Within r2SCAN+rVV10, NiZnLa2S5 in Pnma, #62 is found to have a mean atomic volume of 20.5 Å3/atom.